At the PBEsol on r2SCAN geometries level, Sb on the N site (Sb_{N}) in tetragonal TiTaN2 in I4_1/amd, tetragonal (ordered alloy) (remark: not checked against measurements) shows a solution energy (against bulk Sb and N2) of 10.35 eV.

According to RPBE on r2SCAN geometries, an additional zirconium atom in the amorphous W50Si20N30 matrix (relaxation started from the biggest holes in the network, averaged over sites) (remark: not checked against measurements; a learned potential made the glass; the glass settled further at some sites) has a solution energy (against bulk Zr) of -0.94 eV.

At the PBE0-D3(BJ) on r2SCAN+rVV10 geometries level, one Cl2 molecule in amorphous-phase TiSi2O6 (most favorable site in one cell, center to nearest glass atom 3.06 Å before insertion, shortest contact after insertion 2.50 Å for Cl–O) (remark: not checked against measurements; a learned potential made the glass; for the intact gas, which may also react with the glass) shows a solution energy (from the free gas, negative if bound) of -0.37 eV.

At the r2SCAN level, an interstitial F atom (F_{i}) in cubic HfC in Fm-3m, cubic (energetically most favorable site, F dislodges C and takes its place, 6 Hf and 1 C around F, host C moved off regular sites, for HF decomposing to dissolved F and free H2) (remark: not checked against measurements) shows a solution energy (without zero-point energy) of 2.97 eV and a solution energy (with zero-point energy) of 2.91 eV.

According to RPBE on r2SCAN geometries, Zn on the N site (Zn_{N}) in hexagonal Ta5N6 in P6_3/mcm, hexagonal (remark: not checked against measurements) has a solution energy (against bulk Zn and N2) of 3.47 eV.

At the optB86b-vdW on r2SCAN geometries level, La on the Mo site (La_{Mo}) in hexagonal MoP in P-6m2, hexagonal (remark: not checked against measurements) shows a solution energy (against bulk La and bulk Mo) of 2.55 eV.

According to optB86b-vdW on r2SCAN geometries, Ni on the Au site (Ni_{Au}) in cubic AuAl2 in Fm-3m, cubic (element-rich limits at μ_i = μ_i(pure element) or where a vacancy formation energy reaches zero, other compounds neglected) (remark: not checked against measurements) has a solution energy (Au-rich, Ni from bulk Ni) of -0.18 eV and a solution energy (Al-rich, Ni from bulk Ni) of -1.50 eV.

According to r2SCAN, an interstitial vanadium atom in orthorhombic TiSi2 in Cmcm, orthorhombic (remark: not checked against measurements) has a solution energy (against bulk V) of 2.65 eV.